Relaxed structures from a DFT study of a Si vacancy near the interface of SiO2 on Si0.5Ge0.5(001) strained to Si

They can include metastable forms and reference structures, such as a clean host or a free molecule. Learned potentials proposed many of the starting structures, and made any amorphous part.

A periodic cell (Ge44H6O69Si88), relaxed in r2SCAN:
207
Lattice="10.8886 0 0 0 10.8886 0 0.5626 0.159 30.5215" pbc="T T T"
O 2.861 8.155 0.159
O 8.376 2.661 0.272
Si 4.402 4.141 0.645
Si 1.694 7.074 0.613
Si 1.319 1.243 0.721
Si 3.929 9.318 0.654
Si 7.28 1.538 0.788
Si 7.504 7.354 0.779
Si 9.149 9.109 0.759
Si 9.447 3.776 0.856
Si 2.802 5.386 1.895
Si 8.31 5.494 2.015
Ge 0.139 8.226 1.989
Ge 5.62 8.225 1.97
Si 2.797 10.872 2.033
Ge 5.716 2.795 2.075
Si 8.279 10.816 2.142
Ge 0.094 2.619 2.202
Ge 4.204 6.757 3.34
Ge 4.207 1.389 3.39
Si 1.526 4.076 3.421
Si 7.016 4.158 3.5
Ge 9.704 6.793 3.455
Si 1.483 9.547 3.466
Si 6.875 9.552 3.513
Ge 9.612 1.258 3.595
Si 2.88 2.768 4.828
Si 2.872 8.17 4.779
Si 8.3 8.192 4.831
Si 8.313 2.761 4.889
Ge 0.162 5.394 4.878
Ge 5.553 5.426 4.873
Ge 5.524 10.897 4.901
Ge 0.14 10.805 4.971
Ge 1.557 6.813 6.25
Ge 1.544 1.383 6.268
Ge 6.954 1.393 6.287
Si 4.185 4.082 6.29
Si 9.655 4.068 6.292
Ge 6.966 6.825 6.263
Si 4.148 9.511 6.255
Si 9.604 9.483 6.319
Ge 0.155 2.752 7.704
Ge 5.569 2.753 7.71
Si 2.859 5.436 7.692
Si 8.289 5.404 7.66
Ge 0.142 8.164 7.689
Ge 5.569 8.218 7.676
Si 2.832 10.849 7.674
Si 8.28 10.868 7.692
Ge 4.182 1.323 9.088
Ge 9.625 1.365 9.106
Si 1.55 4.078 9.103
Si 6.953 4.105 9.099
Ge 4.176 6.846 9.116
Ge 9.645 6.753 9.078
Si 1.497 9.533 9.1
Si 6.942 9.545 9.105
Si 8.292 8.157 10.437
Si 2.889 2.733 10.498
Si 8.278 2.765 10.504
Ge 5.557 5.43 10.508
Ge 11.044 5.386 10.507
Si 2.846 8.257 10.543
Ge 5.544 10.847 10.546
Ge 11.012 10.857 10.521
Si 9.581 9.487 11.848
Ge 1.582 1.337 11.913
Ge 6.904 1.409 11.924
Si 4.198 4.077 11.927
Si 9.647 4.066 11.906
Ge 1.542 6.797 11.909
Ge 6.959 6.822 11.898
Si 4.16 9.576 12.035
Si 8.185 10.784 13.211
Ge 11.026 2.68 13.264
Si 2.867 5.392 13.334
Si 8.314 5.434 13.278
Ge 10.981 8.179 13.251
Ge 5.572 2.825 13.422
Ge 5.545 8.138 13.363
Si 2.911 0.126 13.507
Ge 9.64 1.159 14.52
Si 1.537 9.438 14.628
Si 1.402 4.123 14.658
Ge 9.517 6.893 14.701
Si 6.808 9.613 14.728
Si 7.103 4.091 14.769
Ge 4.305 6.63 14.841
Ge 4.163 1.731 15.086
Si 11.008 10.716 15.916
Si 8.404 2.544 15.965
Ge 10.88 5.447 16.015
Si 2.84 8.086 16.029
Si 8.185 8.301 16.08
Ge 5.552 0.094 16.294
Ge 5.95 5.416 16.431
Si 2.796 3.561 16.498
O 1.11 0.933 16.622
Si 10.036 3.606 17.235
O 2.898 5.111 17.165
Si 1.782 6.366 17.211
Si 3.961 9.568 17.421
Si 9.499 9.702 17.377
Si 7.377 1.109 17.509
O 5.585 4.092 17.69
Si 0.813 2.057 17.752
O 2.29 2.75 17.845
Ge 6.996 7.161 17.817
O 8.484 10.864 18
H 3 10.431 18.166
H 9.554 3.965 18.579
O 10.2 8.79 18.555
O 1.252 6.867 18.693
O 6.937 2.044 18.781
Si 5.378 8.514 18.895
Si 6.337 3.549 19.024
O 11.19 1.268 19.066
Si 10.812 7.519 19.377
O 7.549 4.545 19.499
O 9.692 6.342 19.505
Si 8.09 6.073 19.689
O 6.06 9.786 19.705
O 4.781 7.508 20.054
O 5.311 3.42 20.267
Si 10.865 1.247 20.645
O 11.241 8.108 20.823
O 4.773 0.903 20.96
O 9.276 1.121 20.983
Si 5.654 10.456 21.131
O 0.517 2.635 21.245
O 7.798 6.488 21.242
O 0.683 10.785 21.223
Si 4.648 2.464 21.386
O 3.098 2.839 21.507
Si 4.56 7.745 21.648
Si 10.96 9.385 21.778
O 1.587 4.98 21.903
O 4.799 9.329 21.944
O 9.347 9.571 21.919
O 7.016 10.843 21.894
O 3.059 7.274 22.006
Si 8.598 0.117 22.072
Si 1.685 3.351 22.092
O 5.587 6.868 22.534
Si 7.076 6.259 22.679
O 5.384 2.667 22.815
Si 2.351 6.074 22.823
O 7.049 4.684 23.065
O 0.733 9.128 23.219
O 8.863 0.683 23.559
O 1.426 2.894 23.616
O 3.506 5.23 23.583
Si 6.271 3.506 23.868
O 7.804 7.05 23.891
O 1.385 6.701 23.951
H 1.917 3.293 24.34
Si 0.712 8.086 24.444
O 7.272 2.492 24.629
Si 8.135 1.154 24.916
O 10.105 7.752 24.89
O 5.35 4.185 25.023
Si 3.99 5.048 25.105
Si 8.638 7.252 25.262
O 7.181 10.829 25.455
O 1.485 8.736 25.686
O 2.793 4.198 25.81
O 4.202 6.487 25.799
O 9.32 1.496 25.963
O 8.721 5.831 26.056
O 7.998 8.401 26.216
O 5.465 8.818 26.208
Si 6.896 9.568 26.442
H 2.954 10.618 26.512
O 0.795 2.683 26.648
Si 4.601 7.617 26.894
Si 2.215 9.43 26.947
Si 10.182 2.231 27.107
Si 2.069 3.563 27.111
O 9.403 3.61 27.49
Si 9.002 5.186 27.517
O 3.269 8.307 27.514
O 3.153 2.623 27.852
O 5.322 4.168 27.913
O 5.472 6.843 28.03
O 6.914 10.169 27.953
O 1.65 4.772 28.089
O 1.114 9.89 28.051
O 10.218 6.033 28.209
O 10.369 1.141 28.303
O 5.415 1.464 28.263
O 7.646 5.33 28.38
Si 4.606 2.836 28.524
Si 6.059 5.45 28.615
Si 6.168 0.238 29.022
Si 11.052 10.749 29.047
Si 0.612 5.523 29.071
O 9.942 9.757 29.706
O 1.429 6.71 29.805
O 5.093 10.232 29.847
H 7.757 7.283 29.871
O 7.255 0.912 30.003
O 4.463 3.138 30.111
O 10.93 4.457 30.136
O 5.766 5.389 30.216
O 1.002 0.365 30.329
H 2.483 2.345 30.303

A periodic cell (Ge44H6O69Si88, charge -4), relaxed in r2SCAN:
207
Lattice="10.8886 0 0 0 10.8886 0 0.5626 0.159 30.5215" pbc="T T T"
O 2.862 8.185 0.058
O 8.387 2.682 0.206
Si 1.698 7.13 0.601
Si 3.921 9.336 0.621
Si 1.346 1.303 0.74
Si 4.405 4.159 0.655
Si 7.293 1.577 0.778
Si 7.508 7.4 0.792
Si 9.123 9.141 0.753
Si 9.423 3.79 0.881
Si 2.784 5.408 1.839
Ge 5.606 8.269 1.931
Si 8.295 5.503 1.988
Ge 0.127 8.273 1.955
Si 2.808 10.885 1.99
Ge 5.734 2.828 2.059
Si 8.265 10.829 2.111
Ge 0.078 2.63 2.197
Ge 4.216 1.401 3.347
Ge 4.191 6.78 3.291
Si 1.54 4.082 3.371
Ge 9.704 6.808 3.412
Si 1.498 9.56 3.426
Si 7.046 4.17 3.481
Si 6.885 9.557 3.476
Ge 9.584 1.268 3.585
Si 2.868 8.181 4.724
Si 2.887 2.777 4.758
Ge 0.162 5.386 4.824
Ge 5.549 5.426 4.819
Si 8.298 8.205 4.762
Si 8.305 2.788 4.864
Ge 0.141 10.802 4.925
Ge 5.529 10.891 4.857
Ge 1.562 1.391 6.206
Ge 6.962 1.389 6.25
Si 4.188 4.066 6.232
Ge 1.567 6.806 6.199
Ge 6.983 6.825 6.207
Si 4.149 9.503 6.208
Si 9.661 4.068 6.26
Si 9.599 9.471 6.263
Ge 0.162 2.746 7.649
Si 2.85 5.393 7.62
Si 8.285 5.395 7.604
Ge 5.572 8.205 7.61
Ge 11.027 8.16 7.629
Si 2.838 10.848 7.606
Si 8.279 10.844 7.632
Ge 5.572 2.756 7.657
Ge 4.179 1.329 9.03
Ge 9.634 1.343 9.038
Si 6.988 4.077 9.048
Ge 4.187 6.785 9.018
Ge 9.623 6.757 9.024
Si 1.507 9.532 9.021
Si 6.947 9.523 9.045
Si 1.536 4.075 9.066
Si 2.878 2.73 10.448
Ge 5.578 5.393 10.442
Si 2.845 8.195 10.399
Si 8.289 8.16 10.407
Si 8.317 2.74 10.46
Ge 10.992 5.375 10.466
Ge 5.557 10.838 10.467
Ge 11.026 10.848 10.464
Ge 1.517 6.805 11.812
Si 9.601 9.486 11.815
Ge 1.569 1.335 11.873
Ge 6.944 1.377 11.863
Si 9.651 4.032 11.925
Si 4.223 4.051 11.862
Ge 6.977 6.779 11.855
Si 4.145 9.497 11.853
Si 2.823 5.383 13.191
Ge 5.563 8.177 13.235
Ge 10.959 8.153 13.231
Si 8.261 10.806 13.207
Ge 5.5 2.658 13.339
Ge 0.273 2.787 13.316
Si 8.258 5.37 13.305
Si 2.931 10.875 13.309
Ge 9.681 1.271 14.53
Ge 4.18 6.749 14.612
Si 1.477 9.49 14.588
Si 6.927 4.035 14.728
Ge 9.569 6.793 14.706
Si 6.886 9.541 14.661
Si 1.781 4.029 14.755
Ge 3.923 1.562 14.874
Ge 11.118 5.412 15.934
Si 8.408 2.665 15.976
Si 2.794 8.139 15.972
Si 11.04 10.829 15.967
Ge 5.383 5.279 16.149
Si 8.179 8.191 16.078
Ge 5.541 10.955 16.057
O 1.221 0.989 16.686
Si 10.166 3.672 17.198
Si 7.249 1.163 17.344
Si 3.99 9.613 17.312
Si 1.706 6.579 17.351
Si 9.385 9.773 17.36
Si 3.631 4.186 17.603
Si 1.081 2.247 17.703
Ge 6.732 6.991 17.65
O 2.559 2.94 17.91
O 8.351 10.946 17.901
O 2.803 5.545 18.019
H 3.061 10.519 18.048
H 9.723 4.056 18.56
O 6.67 1.987 18.655
O 0.975 7.264 18.651
O 4.793 3.905 18.757
Si 5.301 8.503 18.829
O 9.873 9.018 18.756
O 0.555 1.491 19.085
Si 6.19 3.362 19.348
O 7.42 4.434 19.383
O 9.469 6.427 19.413
Si 10.513 7.676 19.403
Si 7.884 6.002 19.561
O 5.946 9.773 19.716
O 4.708 7.512 20.037
Si 10.982 1.27 20.592
O 9.368 1.17 20.891
O 5.854 3.038 20.899
O 10.959 8.083 20.923
O 0.7 10.733 21.124
O 7.683 6.285 21.191
Si 5.655 10.369 21.186
O 4.636 0.734 21.303
O 0.63 2.537 21.424
O 3.251 2.92 21.56
Si 4.562 7.655 21.634
Si 4.718 2.29 21.748
Si 10.919 9.426 21.813
O 7.052 10.91 21.78
Si 8.609 0.29 22.031
O 1.599 4.934 21.958
O 3.034 7.27 22.023
O 4.972 9.172 22.063
O 9.36 9.749 22.13
Si 1.806 3.318 22.176
O 5.5 6.65 22.484
Si 7.006 6.09 22.641
Si 2.331 6.071 22.843
O 6.986 4.534 23.123
O 0.799 9.165 23.213
O 5.215 2.491 23.288
O 8.73 1.034 23.462
O 3.476 5.253 23.645
O 1.637 2.857 23.713
O 7.721 6.944 23.832
O 1.328 6.698 23.94
Si 6.21 3.488 24.093
H 2.088 3.323 24.425
Si 0.664 8.094 24.411
O 10.012 7.797 24.713
Si 8.141 1.234 24.947
O 7.226 2.57 24.948
O 5.358 4.36 25.159
Si 3.956 5.148 25.173
Si 8.589 7.228 25.171
O 7.268 10.812 25.389
O 1.368 8.666 25.729
O 4.112 6.621 25.796
O 9.402 1.487 25.925
O 2.784 4.271 25.872
O 8.767 5.837 25.992
O 7.953 8.367 26.142
O 5.458 8.891 26.209
H 2.851 10.62 26.31
Si 6.919 9.591 26.415
O 0.804 2.728 26.672
Si 4.576 7.708 26.911
Si 2.151 9.472 26.898
Si 10.188 2.262 27.109
Si 2.072 3.599 27.167
O 9.368 3.629 27.433
Si 9.001 5.214 27.479
O 3.253 8.425 27.506
O 3.168 2.638 27.852
O 5.31 4.199 27.9
O 6.963 10.22 27.905
O 5.436 6.878 28.007
O 1.096 9.999 27.993
O 1.654 4.796 28.143
O 5.429 1.477 28.208
O 10.225 6.041 28.164
O 10.338 1.194 28.309
O 7.621 5.39 28.29
Si 4.629 2.848 28.523
Si 6.042 5.486 28.605
Si 6.189 0.264 29.004
Si 0.592 5.564 29.102
Si 11.054 10.814 29.057
O 9.971 9.8 29.686
O 1.401 6.777 29.781
O 5.114 10.235 29.788
H 7.747 7.292 29.887
O 7.258 0.972 29.963
O 4.518 3.134 30.099
O 10.891 4.505 30.141
O 5.767 5.409 30.192
O 1.054 0.457 30.271
H 2.5 2.438 30.344

A periodic cell (Ge44H6O69Si88, charge -4), relaxed in r2SCAN:
207
Lattice="10.8886 0 0 0 10.8886 0 0.5626 0.159 30.5215" pbc="T T T"
O 2.866 8.176 0.086
O 8.393 2.671 0.229
Si 1.703 7.117 0.624
Si 3.92 9.332 0.649
Si 4.397 4.151 0.666
Si 1.342 1.295 0.759
Si 7.294 1.569 0.798
Si 7.508 7.392 0.81
Si 9.125 9.133 0.764
Si 9.429 3.781 0.901
Si 2.788 5.398 1.868
Si 8.293 5.492 2.005
Ge 0.125 8.26 1.971
Ge 5.608 8.261 1.956
Si 2.799 10.875 2.015
Ge 5.726 2.817 2.071
Si 8.266 10.818 2.13
Ge 0.08 2.622 2.223
Ge 4.194 6.772 3.317
Ge 4.213 1.392 3.37
Si 1.542 4.072 3.401
Ge 9.701 6.798 3.431
Si 1.493 9.546 3.447
Si 7.041 4.157 3.495
Si 6.887 9.548 3.501
Ge 9.584 1.256 3.607
Si 2.866 8.171 4.747
Si 2.889 2.767 4.789
Ge 0.157 5.376 4.848
Ge 5.548 5.411 4.84
Si 8.298 8.193 4.787
Si 8.3 2.776 4.882
Ge 0.138 10.786 4.947
Ge 5.527 10.881 4.881
Ge 1.56 1.373 6.23
Ge 1.563 6.798 6.223
Ge 6.983 6.807 6.228
Si 4.146 9.491 6.233
Ge 6.961 1.379 6.275
Si 4.189 4.059 6.265
Si 9.656 4.053 6.28
Si 9.599 9.457 6.29
Si 2.843 5.386 7.646
Si 8.285 5.379 7.63
Ge 5.568 8.186 7.628
Si 2.836 10.834 7.637
Ge 0.156 2.728 7.667
Ge 5.577 2.748 7.689
Ge 11.027 8.149 7.66
Si 8.276 10.829 7.654
Ge 4.177 6.781 9.047
Ge 4.177 1.32 9.056
Ge 9.63 1.329 9.061
Si 1.53 4.056 9.081
Si 6.99 4.07 9.087
Ge 9.624 6.738 9.051
Si 1.503 9.523 9.06
Si 6.944 9.5 9.059
Si 8.281 8.135 10.426
Si 2.843 8.19 10.445
Si 2.876 2.726 10.471
Si 8.32 2.718 10.496
Ge 10.991 5.343 10.489
Ge 5.564 5.387 10.467
Ge 5.552 10.813 10.475
Ge 11.017 10.843 10.499
Ge 1.518 6.769 11.834
Si 9.59 9.463 11.831
Ge 1.578 1.332 11.902
Ge 6.936 1.338 11.873
Si 4.224 4.033 11.896
Ge 6.952 6.777 11.883
Si 4.158 9.496 11.894
Si 9.651 4.016 11.968
Si 2.914 5.447 13.234
Ge 10.949 8.117 13.227
Si 8.235 10.765 13.227
Si 8.203 5.326 13.311
Ge 5.55 8.173 13.294
Si 2.936 10.883 13.349
Ge 5.514 2.634 13.351
Ge 0.253 2.731 13.372
Ge 9.654 1.205 14.557
Si 1.496 9.444 14.557
Si 1.629 4.217 14.731
Ge 9.461 6.81 14.654
Si 6.851 9.56 14.732
Si 6.919 3.974 14.772
Ge 4.309 6.688 14.752
Ge 3.959 1.576 14.923
Si 11.007 10.703 15.922
Si 8.378 2.585 16.004
Ge 10.933 5.485 15.97
Si 2.818 8.126 15.95
Si 8.105 8.127 16.111
Ge 5.536 0.102 16.181
Ge 5.399 4.955 16.402
O 1.152 0.847 16.693
Si 3.067 4.003 16.677
Si 10.133 3.615 17.171
Si 1.658 6.585 17.275
Si 9.42 9.635 17.334
Si 4.003 9.551 17.354
Si 7.339 1.097 17.497
O 2.676 5.357 17.618
Si 0.995 2.125 17.674
O 2.467 2.831 17.731
Ge 6.775 6.846 17.724
O 8.43 10.819 17.901
O 5.729 3.878 17.979
H 3.082 10.409 18.159
H 9.744 3.995 18.545
O 1.127 7.176 18.711
O 10.012 8.928 18.707
Si 5.371 8.427 18.832
O 7.056 1.847 18.944
O 0.511 1.442 19.09
Si 6.533 3.371 19.231
Si 10.663 7.641 19.439
O 9.619 6.403 19.521
O 7.763 4.371 19.675
Si 8.038 5.983 19.673
O 6.027 9.72 19.684
O 4.717 7.496 20.052
Si 10.951 1.289 20.611
O 5.584 3.293 20.558
O 9.348 1.149 20.906
O 11.116 8.126 20.929
O 4.727 0.827 21.067
Si 5.673 10.405 21.101
O 0.719 10.796 21.198
O 7.744 6.431 21.251
O 0.553 2.614 21.379
Si 4.696 2.383 21.522
O 3.165 2.872 21.515
Si 4.555 7.719 21.636
Si 10.963 9.449 21.832
O 7.049 10.878 21.798
O 1.606 4.976 21.927
Si 8.611 0.231 22.026
O 3.037 7.312 22.038
O 4.89 9.274 21.988
Si 1.755 3.353 22.137
O 9.373 9.692 22.065
O 5.525 6.778 22.528
Si 7.022 6.189 22.668
Si 2.334 6.1 22.831
O 5.298 2.55 23.032
O 6.988 4.615 23.089
O 0.788 9.2 23.262
O 8.777 0.921 23.48
O 3.477 5.27 23.623
O 1.567 2.907 23.678
O 1.332 6.715 23.937
O 7.721 6.992 23.902
Si 6.216 3.493 23.97
H 2.025 3.364 24.39
Si 0.676 8.104 24.437
O 7.221 2.546 24.81
O 10.034 7.797 24.773
Si 8.136 1.216 24.923
O 5.321 4.26 25.087
Si 3.963 5.119 25.145
Si 8.605 7.248 25.229
O 7.25 10.822 25.42
O 1.401 8.663 25.75
O 4.174 6.573 25.8
O 9.37 1.516 25.924
O 2.768 4.279 25.857
O 8.764 5.846 26.039
O 7.985 8.392 26.205
O 5.475 8.87 26.216
Si 6.921 9.595 26.442
H 2.892 10.603 26.367
O 0.801 2.722 26.665
Si 4.605 7.676 26.912
Si 2.182 9.449 26.93
Si 10.186 2.256 27.107
Si 2.07 3.597 27.154
O 9.383 3.625 27.463
Si 9.01 5.208 27.515
O 3.276 8.38 27.514
O 3.174 2.642 27.834
O 5.326 4.194 27.903
O 6.946 10.217 27.935
O 5.468 6.869 28.021
O 1.126 9.97 28.032
O 1.654 4.781 28.149
O 5.424 1.476 28.229
O 10.234 6.037 28.199
O 10.348 1.164 28.287
O 7.638 5.369 28.341
Si 4.626 2.851 28.523
Si 6.055 5.474 28.625
Si 6.18 0.265 29.029
Si 0.605 5.549 29.121
Si 11.062 10.799 29.064
O 9.974 9.79 29.698
O 1.421 6.756 29.801
O 5.105 10.242 29.822
H 7.742 7.289 29.907
O 7.256 0.97 29.984
O 4.497 3.143 30.098
O 10.906 4.491 30.165
O 5.76 5.402 30.21
O 1.038 0.463 30.288
H 2.506 2.425 30.366

A periodic cell (Ge44H6O69Si88, charge -3, net moment 1 μB), relaxed in r2SCAN:
207
Lattice="10.8886 0 0 0 10.8886 0 0.5626 0.159 30.5215" pbc="T T T"
O 2.858 8.179 0.077
O 8.376 2.678 0.218
Si 4.407 4.16 0.64
Si 1.691 7.116 0.589
Si 3.925 9.334 0.61
Si 1.33 1.285 0.72
Si 9.127 9.129 0.744
Si 7.284 1.563 0.77
Si 7.503 7.383 0.774
Si 9.422 3.79 0.864
Si 2.789 5.405 1.84
Ge 5.606 8.255 1.928
Si 8.293 5.502 1.99
Ge 0.127 8.257 1.955
Si 2.804 10.884 1.983
Ge 5.724 2.817 2.052
Si 8.268 10.827 2.11
Ge 0.081 2.632 2.183
Ge 4.21 1.395 3.345
Ge 4.191 6.775 3.291
Si 1.532 4.086 3.372
Ge 9.701 6.803 3.415
Si 1.491 9.561 3.422
Si 7.027 4.167 3.479
Si 6.876 9.557 3.474
Ge 9.594 1.268 3.573
Si 2.864 8.179 4.728
Si 2.879 2.774 4.761
Ge 0.161 5.392 4.829
Ge 5.54 5.429 4.823
Si 8.293 8.2 4.772
Si 8.303 2.777 4.861
Ge 0.139 10.807 4.926
Ge 5.523 10.895 4.856
Ge 1.552 1.396 6.208
Ge 6.951 1.391 6.248
Si 4.177 4.071 6.23
Ge 1.557 6.812 6.202
Ge 6.967 6.826 6.208
Si 4.145 9.509 6.208
Si 9.656 4.071 6.255
Si 9.596 9.478 6.264
Si 2.844 5.403 7.627
Si 8.281 5.402 7.608
Ge 5.564 8.207 7.62
Ge 11.021 8.163 7.635
Si 2.834 10.858 7.61
Si 8.274 10.854 7.638
Ge 0.154 2.749 7.654
Ge 5.562 2.757 7.658
Ge 4.174 1.332 9.038
Ge 9.628 1.348 9.046
Si 6.971 4.084 9.048
Ge 4.181 6.791 9.028
Ge 9.622 6.76 9.03
Si 1.501 9.541 9.02
Si 1.526 4.083 9.07
Si 6.938 9.531 9.052
Si 2.838 8.209 10.403
Si 8.283 8.163 10.412
Si 2.871 2.735 10.453
Si 8.297 2.744 10.458
Ge 5.572 5.401 10.451
Ge 10.988 5.385 10.475
Ge 5.551 10.846 10.479
Ge 11.022 10.854 10.467
Ge 1.511 6.823 11.815
Si 9.596 9.494 11.816
Ge 1.559 1.343 11.873
Ge 6.931 1.387 11.873
Si 9.625 4.042 11.915
Si 4.213 4.059 11.866
Ge 6.967 6.79 11.863
Si 4.133 9.511 11.864
Si 2.808 5.389 13.189
Ge 5.549 8.181 13.244
Ge 10.952 8.162 13.236
Si 8.252 10.811 13.21
Ge 5.491 2.671 13.349
Ge 11.127 2.788 13.292
Si 8.251 5.382 13.312
Si 2.921 10.894 13.321
Ge 9.674 1.274 14.532
Ge 4.17 6.744 14.617
Si 1.474 9.496 14.591
Si 1.752 4.008 14.71
Si 6.924 4.041 14.739
Ge 9.577 6.792 14.714
Si 6.886 9.537 14.664
Ge 3.926 1.57 14.897
Ge 11.134 5.404 15.929
Si 8.41 2.67 15.984
Si 2.794 8.146 15.974
Si 11.042 10.838 15.97
Si 8.182 8.186 16.084
Ge 5.549 10.953 16.061
Ge 5.383 5.284 16.16
O 1.23 0.999 16.674
Si 10.177 3.674 17.201
Si 7.251 1.163 17.348
Si 1.714 6.581 17.35
Si 3.992 9.617 17.314
Si 9.389 9.776 17.364
Si 3.663 4.2 17.646
Si 1.098 2.253 17.7
Ge 6.731 6.99 17.658
O 2.579 2.956 17.884
O 8.355 10.948 17.901
O 2.817 5.554 18.021
H 3.06 10.526 18.042
H 9.739 4.068 18.561
O 0.974 7.261 18.643
O 6.666 1.987 18.655
O 4.808 3.919 18.8
Si 5.298 8.506 18.835
O 9.881 9.02 18.755
O 0.583 1.492 19.079
Si 6.211 3.357 19.37
O 7.442 4.425 19.382
O 9.471 6.432 19.409
Si 10.519 7.679 19.405
Si 7.892 5.996 19.565
O 5.948 9.775 19.712
O 4.709 7.513 20.039
Si 11.002 1.271 20.588
O 9.387 1.175 20.885
O 5.885 3.026 20.918
O 10.968 8.086 20.921
O 0.717 10.732 21.119
O 7.686 6.279 21.189
Si 5.667 10.37 21.186
O 4.646 0.734 21.306
O 0.651 2.541 21.413
O 3.273 2.928 21.554
Si 4.568 7.658 21.638
Si 4.733 2.288 21.757
Si 10.933 9.429 21.812
O 7.068 10.914 21.765
Si 8.623 0.296 22.024
O 1.614 4.937 21.952
O 3.04 7.278 22.029
O 4.99 9.172 22.064
O 9.374 9.756 22.129
Si 1.824 3.322 22.169
O 5.505 6.646 22.483
Si 7.01 6.088 22.641
Si 2.338 6.074 22.843
O 6.992 4.534 23.13
O 0.807 9.165 23.213
O 5.219 2.488 23.3
O 8.733 1.042 23.456
O 3.483 5.255 23.644
O 1.654 2.854 23.704
O 7.729 6.946 23.826
O 1.333 6.696 23.941
Si 6.216 3.487 24.1
H 2.11 3.318 24.414
Si 0.67 8.093 24.41
O 10.019 7.798 24.72
Si 8.142 1.231 24.941
O 7.231 2.57 24.958
O 5.364 4.363 25.166
Si 3.96 5.147 25.171
Si 8.594 7.226 25.164
O 7.269 10.807 25.379
O 1.375 8.664 25.73
O 4.107 6.617 25.804
O 9.4 1.471 25.93
O 2.788 4.265 25.869
O 8.767 5.83 25.983
O 7.951 8.358 26.141
O 5.455 8.889 26.206
H 2.844 10.628 26.329
Si 6.919 9.585 26.401
O 0.802 2.718 26.669
Si 4.575 7.708 26.909
Si 2.151 9.468 26.901
Si 10.187 2.254 27.104
Si 2.072 3.59 27.155
O 9.37 3.622 27.436
Si 8.999 5.207 27.466
O 3.256 8.427 27.515
O 3.165 2.629 27.847
O 5.309 4.196 27.902
O 6.962 10.216 27.895
O 5.436 6.88 28.011
O 1.09 9.981 28.005
O 1.656 4.785 28.139
O 5.431 1.478 28.216
O 10.222 6.037 28.156
O 10.34 1.191 28.316
O 7.624 5.386 28.287
Si 4.623 2.847 28.517
Si 6.045 5.485 28.594
Si 6.19 0.255 28.99
Si 0.59 5.557 29.083
Si 11.04 10.798 29.052
O 9.948 9.785 29.68
O 1.398 6.767 29.775
O 5.115 10.226 29.782
H 7.755 7.288 29.867
O 7.261 0.948 29.964
O 4.498 3.138 30.096
O 10.888 4.503 30.132
O 5.774 5.406 30.188
O 1.019 0.417 30.298
H 2.481 2.397 30.3
